Simulation summary

Task: estimate the HSE06 result for L12 Mn3Ge (Pm-3m, #221) (ε_biax = -1% in the (001) plane) (remark: doubtful; without LO-TO splitting).
Answer: highest-frequency Γ mode without LO–TO splitting 229 1/cm

Q: What does HISS give for rhombohedral LaYSiSe (R3m, #160)?
A: The density of states within about 0.2 eV of the Fermi energy is 0.120 states/eV per atom.